Calculations on a neutral Mn vacancy in orthorhombic MnFe$_2$Ge$_3$ (space group Cmmm) (Mn-rich conditions) with r2SCAN yield a unrelaxed formation energy of 1.19 eV and a change of net moment of 2.5 μB.
Calculations on a neutral P vacancy in monoclinic WO(P$_2$O$_7$) (space group C2/m) (P-rich chemical potentials, position 4i, (x, y, z) = (0.34, 0, 0.95)) with r2SCAN+rVV10 yield a unrelaxed formation energy of 15.60 eV and a change of net moment of 1 μB.